* Si(111), with one H on each top Si atom, etch step (*Si)3Si• + BCl3(g) → (*Si)3SiCl + BCl2(g) (the dangling bond taking Cl from BCl3), 1.15 nm² cell: HSE06-D3(BJ)//r2SCAN+rVV10 (remark: not checked against measurements; a state is metallic, and so sensitive to the k-mesh; its electronic state is in doubt) energy of adsorption before reaction (negative = favourable) -0.37 eV
* am-SiO₂ with 4.1 F per nm² of surface, ligand transfer F* + Hacac → acac* + HF, which hands acac to a top Si atom (originally bonded to 3 O and 1 F), 1.45 nm² cell: ωB97M-V//r2SCAN+rVV10 (remark: not checked against measurements; one patch of a glass that a learned potential made) adsorption energy of the reactant in the initial state, negative when bound -0.70 eV, net reaction energy including product desorption, relative to the separated reactants 0.33 eV, energy of reaction from the isolated reactants to the adsorbed products, without desorption 0.13 eV, E_des of the gaseous product 0.20 eV